tetragonal Li$_7$O$_2$I$_3$ in I4/mmm / HSE06+BSE / real part of the complex refractive index at 589 nm with excitonic effects 2.204
orthorhombic SrHfO$_3$ in Cmcm, +3% biaxial strain parallel to (010), zero out-of-plane strain / HSE06+BSE / real part of the complex refractive index at 589 nm with excitonic effects 2.113
wurtzite ZnS in P6$_3$mc / HSE06+BSE / real part of the complex refractive index at 589 nm with excitonic effects 2.585 [expt.: ZnS (phase not stated): refractive index 2.356 (Ag-activated)]
tetragonal Li$_2$GaAlO$_4$ in I$\bar{4}$ / HSE06+BSE / real part of the complex refractive index at 589 nm with excitonic effects 1.826
tetragonal SrCu$_2$O$_2$ in I4$_1$/amd, +1.6% uniaxial strain parallel to [110] / HSE06+BSE / real part of the complex refractive index at 589 nm with excitonic effects 2.535
AlInO2 in I4mm, -1% uniaxial strain along [110] / HSE06+BSE / real part of the complex refractive index at 589 nm with excitonic effects 2.491
monoclinic K$_2$NaInI$_4$ in P2/m, +1.5% uniaxial strain parallel to [010] / HSE06+BSE / real part of the complex refractive index at 589 nm with excitonic effects 2.320
orthorhombic perovskite LaGaO$_3$, under +2.4% shear between [100] and [010] / HSE06+BSE / real part of the complex refractive index at 589 nm with excitonic effects 2.167
orthorhombic SrSc$_2$O$_4$ in Ama2, +1% biaxial strain parallel to (010), zero out-of-plane strain / HSE06+BSE / real part of the complex refractive index at 589 nm with excitonic effects 1.943
BeMg₃SeTeS₂ in Cm, +1.6% uniaxial strain parallel to [010] / HSE06+BSE / real part of the complex refractive index at 589 nm with excitonic effects 2.503
SrSiO3 in Pm-3m / HSE06+BSE / real part of the complex refractive index at 589 nm with excitonic effects 1.983 [expt.: SrSiO3 (monoclinic): refractive index 1.637 (at 589 nm, larger of two listed indices)]
rock-salt GaN in Fm$\bar{3}$m / HSE06+BSE / real part of the complex refractive index at 589 nm with excitonic effects 2.847 [expt.: GaN (hexagonal, P63mc): refractive index 2.33 (at 1240 nm, at 1 eV)]
triclinic SiGeN$_2$O in P1, biaxial ε$_∥$ = +1.5%, (001) plane / HSE06+BSE / real part of the complex refractive index at 589 nm with excitonic effects 2.007
hexagonal Mg$_6$SeS$_5$ in P$\bar{6}$2m / HSE06+BSE / real part of the complex refractive index at 589 nm with excitonic effects 2.550
trigonal LaYO$_3$ in P$\bar{3}$m1, -1% uniaxial strain parallel to [0001] / HSE06+BSE / real part of the complex refractive index at 589 nm with excitonic effects 2.163
triclinic YInSiGeO$_7$ in P1 / HSE06+BSE / real part of the complex refractive index at 589 nm with excitonic effects 1.873
normal spinel MgAl$_2$O$_4$, biaxial ε$_∥$ = -1%, (110) plane / HSE06+BSE / real part of the complex refractive index at 589 nm with excitonic effects 1.771 [expt.: unstrained MgAl2O4 (spinel, Fd-3m): refractive index 1.718 (at 589 nm)]
trigonal BaSrCd$_2$O$_2$S$_2$ in P3m1 / HSE06+BSE / real part of the complex refractive index at 589 nm with excitonic effects 2.500
hexagonal In$_3$AlO$_6$ in P$\bar{6}$m2, [11$\bar{2}$0] axis strained by +1.6%, remaining dimensions unchanged / G0W0+BSE / real part of the complex refractive index at 589 nm with excitonic effects 2.008
monoclinic Ga$_2$O$_3$ / G0W0+BSE / real part of the complex refractive index at 589 nm with excitonic effects 1.947 [expt.: refractive index 1.93]
hexagonal YAuO$_2$ in P6$_3$/mmc / HSE06+BSE / real part of the complex refractive index at 589 nm with excitonic effects 2.659
monoclinic Ag$_2$Al$_2$SeS$_3$ in C2 / HSE06+BSE / real part of the complex refractive index at 589 nm with excitonic effects 2.591
orthorhombic AlB$_2$N$_3$ in Imm2 / HSE06+BSE / real part of the complex refractive index at 589 nm with excitonic effects 2.162
c-BN, +2% uniaxial strain parallel to [001] / HSE06+BSE / real part of the complex refractive index at 589 nm with excitonic effects 2.245 [expt.: unstrained BN (cubic (zincblende), F-43m): refractive index 2.117 (at 589 nm, 300 K)]